Calculated properties

At the r²SCAN+rVV10 level, a Cl atom (in Cl3W; bonded to W, and to Rh of the surface) of the adsorbed product of the step WCl4* → WCl3* + Cl* (earlier: WCl5 dissociates at its bond to Cl) on bare Rh(111) surface (adsorption density 1.01 nm⁻²) (remark: the product may have lower forms) shows a d_Cl-W of 2.33 angstrom, a r(Cl_ads–Rh_surf) of 2.49 angstrom and a height relative to the topmost heavy atom of the surface before adsorption of 2.6 angstrom.
According to r²SCAN+rVV10, a Cl atom (bonded to W) of intact adsorbed WCl6 on bare NiAl(110) surface (adsorption density 1.08 nm⁻²) (remark: partly dissociated, with a bond stretched by over 18%; may be in another magnetic state; at best metastable, as a reacted form is lower) has a d_Cl-W of 2.33 angstrom and a height relative to the topmost heavy atom of the surface before adsorption of 4.5 angstrom.